First-principles data

Compound & Symmetry & Functional & Splitting between the top valence band and the next same-spin band [eV] \\
\hline
C$_{28}$H$_{24}$Cu$_2$N$_6$O$_{12}$ & #2 & r²SCAN+rVV10 & 0.06 \\
NiGa2S4 & P-3m1 & r²SCAN+rVV10 & 0.05 \\